{"formula": "AuCuIn2Zr2", "sg": "P-4m2", "xc": "SCAN", "remark": "doubtful: it includes the strain energy of another functional's geometry", "E_mix (ref. ZrAuIn and ZrCuIn, both F-43m) [meV per atom]": 13.47}
{"formula": "AuCu3In4Zr4", "sg": "P-43m", "xc": "GGA-PBEsol", "E_mix (ref. ZrAuIn and ZrCuIn, both F-43m) [meV per atom]": 11.20}